Calculated properties

1. Ga1 Li2 Mg1 (space group F-43m): DFT (r2SCAN) ρ(300 K) 9.0 μΩ cm